DFT results

At the HISS level, an O vacancy with added N near the interface of amorphous SiO2 on amorphous InGaZnO4 (model 2) (1.3 Å into the amorphous InGaZnO4 from interface 2) (remark: one site in one model; the passivant doesn't stay bonded at the defect; includes a wider rearrangement of the stack; an unsure charge correction; the same calculation in HSE06 missed its lab check) shows a (+4/+3) charge transition level above the a-InGaZnO$_4$ VBM of 1.27 eV.